Compound & Symmetry & System & Method & Remark & Result & measured \\
\hline
TiNbC2 & R-3m & neutral C vacancy, 28-atom cell & PBEsol & - & density of states within about 0.4 eV of the Fermi energy 0.285 states/eV per atom & - \\
CdAlGaTe4 & I-4 & - & PBEsol & - & stiffness matrix element C33 48.14 GPa; stiffness matrix element C44 25.41 GPa; maximum phonon frequency at Γ (simulation cell) 325.3 cm-1; mixing energy relative to CdAl$_{2}$Te$_{4}$ and CdGa$_{2}$Te$_{4}$ in the I$\bar{4}$ structure 2.462 meV per atom; polycrystalline Poisson's ratio ν (Hill average) 0.260; longitudinal wave velocity of the polycrystalline aggregate 3.139 km s⁻¹ & - \\
MgAu2Al & P63/mmc & - & PBE+D3 & doubtful: it includes the strain energy of another functional's geometry & formation enthalpy -0.57 eV/atom & - \\
SnSiO4 & Cmmm & (010) surface, 6.4 Å film & PBEsol & - & surface energy σ 1.07 J m-2 & - \\
Sn$_{2}$Sb$_{2}$Se$_{5}$ & Cm & (010) surface, 11.8 Å slab & PBE & - & surface energy σ 0.07 J m-2 & - \\
In5AsSb4 & I-4m2 & (100) surface, 4.7 Å film & PBE & - & electron affinity χ 4.00 eV & - \\
ZrHfS$_{2}$Se$_{2}$ & P$\bar{3}$m1 & As dopant on a S site, 1 of 8 replaced & PBE+D3(BJ) & - & lattice constant a 3.672 Å; cell parameter along the c axis 11.71 Å; ⟨d$_{NN}$⟩ (dopant site, 3-fold coordination) 2.689 Å; relative variation of the volume per atom -0.942 % & - \\
GdVO4 & I41/amd & (110) surface, 10.3 Å film & LAK & - & maximum site-projected spin moment 6.703 μ_B & - \\
Ga2AlPAs2 & P3m1 & - & PBE & doubtful: it includes the strain energy of another functional's geometry & formation enthalpy -0.40 eV/atom & - \\
beta-Si$_{3}$N$_{4}$ & - & neutral Si vacancy defect, 42-atom supercell & PBE & doubtful: the moment doesn't fit the electron count, so bands are partly filled on this k-mesh & total spin moment m$_{s}$ of the cell 3.846 μ_B; maximum site-projected spin moment 0.697 μ_B & - \\
ordered Hf$_{0.5}$Zr$_{0.5}$O$_{2}$ & P2$_{1}$/m & (010) surface, 5.4 Å slab & HSE06@PBE & - & electron affinity χ 1.79 eV & - \\
CdIn$_{2}$Se$_{4}$ & I$\bar{4}$2m & (101) surface, 5.2 Å slab & PBE+D3 & - & electron affinity χ 4.80 eV & - \\
Bi$_{2}$Sb$_{2}$SeTe$_{5}$ & Cm & neutral antisite Bi on the Sb sublattice (next to 6 Te), 30-atom supercell & LDA & - & calculated width of the largest electronic gap close to E$_{F}$ 0.232 eV; calculated energy of the lowest unoccupied state relative to the highest occupied state 0.232 eV & - \\
Rb$_{2}$AgInBr$_{6}$ & Fm$\bar{3}$m & - & PBE & doubtful: so small a gap may close between the k-points & calculated band gap 0.05 eV & - \\
Bi4SeTe5 & P2/m & sheet, 2 layers & PBE+D3(BJ) & - & electron affinity χ 4.52 eV & - \\
ZnSc$_{2}$O$_{4}$ & R3m & - & PBE & doubtful & hole conductivity effective mass (directional harmonic mean) 2.465 mₑ & - \\
MgSbSe3 & R-3 & sheet, 3 layers & r2SCAN+D4 & - & ionization potential (IP) 6.22 eV & - \\
ordered Ga$_{0.5}$Al$_{0.5}$N & R$\bar{3}$m & - & PBE0 & - & calculated width of the largest electronic gap close to E$_{F}$ 4.186 eV; calculated energy of the lowest unoccupied state relative to the highest occupied state 4.186 eV & - \\
KF & Fm$\bar{3}$m & (110) surface, 3.8 Å slab & PBE+D3(BJ) & - & ionization potential (IP) 5.81 eV & KF (Fm-3m): ionisation energy = 10.44 eV (photoelectric threshold) \\
HfPbSi$_{4}$N$_{8}$ & R3m & - & AM05 & - & volume 10.5 Å3/atom & - \\
zinc-blende NbN & F-43m & (110) surface, 6.7 Å film & PBE & - & surface energy σ 0.65 J m-2 & - \\
PtNiTe$_{2}$ & P$\bar{3}$m1 & (10$\bar{1}$0) surface, 3.6 Å slab & PBE & - & average nearest-neighbor distance 2.672 Å; film thickness measured between the outermost atomic centers 2.044 Å; closest atom–atom distance 2.659 Å & - \\
galena (PbS) & - & - & LDA & - & bulk modulus B 65 GPa & bulk modulus = 59.3 GPa (galena, single crystal, 298 K, from single-crystal elastic constants) \\
Sn2S3Se & Cm & sheet, 2 layers & rev-vdW-DF2 & doubtful & ionization potential (IP) 6.30 eV & - \\